Calculated properties

| Compound | Space group | Case | Theory | Remark | log10 of the equilibrium concentration of dissolved B in atoms per host atom at 800 °C |
|---|---|---|---|---|---|
| PtAl2 | Fm-3m | interstitial B, B takes a site of Pt and pushes that atom out, under 1 bar each of B2H6 and H2, if no compound forms | RPBE on rescaled r²SCAN geometries | not checked against measurements; the lowest interstitial has a host atom off its site, which may take a high barrier to reach; in the undisturbed crystal it would dissolve less, bind to vacancies much more strongly and perhaps move faster; beyond the dilute limit, so only a formal value | -0.7 |